Q: What does r²SCAN give for the Mo-O pair (Mo on Cu's site and interstitial O) in Cu (Fm-3m) (108-site supercell) (remark: not checked against measurements)?
A: The binding energy of the lowest-energy configuration found (positive = attractive) is 0.687 eV.